## CsScS2 (R-3m), (10-17) surface
r2SCAN+rVV10 results
surface energy: 0.48 J/m2

## Ir₂O₉Se₃ (P6₃/m)
DFT-r2SCAN results
density: 5.12 g/cm³
energy above competing phases: 112 meV/atom
cohesive energy: 4.06 eV/atom